ThIr₂Ge₂ in Cmme, No. 67, tin atom occupying a germanium lattice site (Sn_Ge) (5-fold site), on 1 of 12 sublattice sites
functional: r2SCAN+rVV10
substitution energy: 0.88 eV

SrLu₂O₄ (strontium lutetium oxide) in Cmcm, No. 63, indium atom occupying a strontium lattice site (In_Sr), on 1 of 4 sublattice sites
functional: r2SCAN meta-GGA
substitution energy: 4.79 eV

FeCo₈Ni in Pm, No. 6, silver atom occupying an iron lattice site (Ag_Fe), on 1 of 4 sublattice sites
functional: r2SCAN meta-GGA
substitution energy: 1.32 eV

D022 vanadium trialuminide, rhodium atom occupying an aluminum lattice site (Rh_Al) (site 2 of 2), on 1 of 27 sublattice sites
functional: r2SCAN meta-GGA
substitution energy: -0.29 eV

anorpiment (arsenic trisulfide) in P-1, No. 2, antimony atom occupying an arsenic lattice site (Sb_As) (site 1 of 4), on 1 of 16 sublattice sites
functional: r2SCAN+D3(BJ)-ATM+SOC
remark: doubtful: the cell isn't fully relaxed
substitution energy: -0.26 eV

InAs (indium arsenide), calcium atom occupying an indium lattice site (Ca_In), on 1 of 16 sublattice sites
functional: r2SCAN meta-GGA
remark: doubtful
substitution energy: -0.21 eV

Sc₄Ga₃Ge in Pmm2, No. 25, tin atom occupying a gallium lattice site (Sn_Ga) (site 1 of 3), on 1 of 12 sublattice sites
functional: PET-OMAD-S (machine-learned potential)
substitution energy: -0.03 eV

Sc3PdNi2 in P4/mmm, Co substituting for Ni, 1 in 8
functional: r2SCAN-L
remark: doubtful: it includes the strain energy of another functional's geometry
substitution energy: 0.34 eV

Bi2Te3-type indium(III) telluride, calcium atom occupying an indium lattice site (Ca_In), on 1 of 14 sublattice sites
functional: PET-OMat-S (machine-learned potential)
remark: doubtful: it includes the strain energy of another functional's geometry
substitution energy: -2.20 eV

MgAl2O4 in Cmcm, Re substituting for Mg, 1 in 6
functional: r2SCAN meta-GGA
substitution energy: 9.22 eV

YRhGa in Pnma, Zn substituting for Ga, 1 in 8
functional: DFT (PBEsol)
substitution energy: 0.68 eV

La2Ir2Cu in C2/m, Hf substituting for La, 1 in 12
functional: r2SCAN meta-GGA
substitution energy: 0.43 eV

USbBi in P4/nmm, No. 129, arsenic atom occupying a bismuth lattice site (As_Bi), on 1 of 8 sublattice sites
functional: DFT (PBEsol)
substitution energy: -0.51 eV

AgInSnTe₄ in I-4, No. 82, gallium atom occupying a tin lattice site (Ga_Sn), on 1 of 5 sublattice sites
functional: DFT (PBEsol)
substitution energy: -0.14 eV

ScHfN₂ in P4/mmm, No. 123, bismuth atom occupying a hafnium lattice site (Bi_Hf), on 1 of 8 sublattice sites
functional: r2SCAN meta-GGA
substitution energy: 7.69 eV

wolframite-type magnesium molybdate, germanium atom occupying an oxygen lattice site (Ge_O) (next to 1 Mg and 2 Mo), on 1 of 16 sublattice sites
functional: DFT (PBEsol)
remark: doubtful: two programs disagree under PBEsol
substitution energy: 5.95 eV

Ca₆In₂O in Fm-3m, No. 225, sulfur atom occupying an oxygen lattice site (S_O), on 1 of 4 sublattice sites
functional: DFT (PBEsol)
substitution energy: 2.61 eV

AgH₃NBr in P2₁/m, No. 11, phosphorus atom occupying a nitrogen lattice site (P_N), on 1 of 12 sublattice sites
functional: SCAN+rVV10
remark: doubtful: it includes the strain energy of another functional's geometry
substitution energy: 1.43 eV

In₃N₂As in P3m1, No. 156, gallium atom occupying an indium lattice site (Ga_In) (site 1 of 6), on 1 of 18 sublattice sites
functional: DFT (PBEsol)
substitution energy: -0.98 eV

CaYPd₄In₂ in P-6m2, No. 187, scandium atom occupying a calcium lattice site (Sc_Ca), on 1 of 4 sublattice sites
functional: PET-MAD-S 1.6 (machine-learned potential)
substitution energy: -0.13 eV

LiSrP in P-6m2, No. 187, lutetium atom occupying a strontium lattice site (Lu_Sr), on 1 of 8 sublattice sites
functional: DFT (PBEsol)
remark: doubtful
substitution energy: 0.53 eV

Ca₃BSbO₃ in P6₃/mmc, No. 194, germanium atom occupying a boron lattice site (Ge_B), on 1 of 6 sublattice sites
functional: r2SCAN meta-GGA
substitution energy: 4.23 eV

Ir₂Pt in Cmcm, No. 63, cobalt atom occupying a platinum lattice site (Co_Pt), on 1 of 12 sublattice sites
functional: HSE06 hybrid DFT
substitution energy: -0.95 eV

Ag₃BiTe₄ in C2/m, No. 12, antimony atom occupying a tellurium lattice site (Sb_Te) (next to 4 Ag and 2 Bi), on 1 of 12 sublattice sites
functional: MS-PBEl
remark: doubtful: it includes the strain energy of another functional's geometry
substitution energy: 0.43 eV